formula	system	theory	remark	IR intensity per cell from the dynamic dipole normal to the surface [km/mol]
Ir(111) with no preadsorbed species	band of the C-H stretch of CH3 bonded to C (the lower in wavenumber of 2 such; one mode per cell) at the reacting site after the step Pt(MeCp)Me3 → Pt(MeCp)Me2* + Me*, 1.0 nm² cell	PBEsol	not checked against measurements; other bonds also changed, which the equation doesn't show; the product may have lower forms	0.0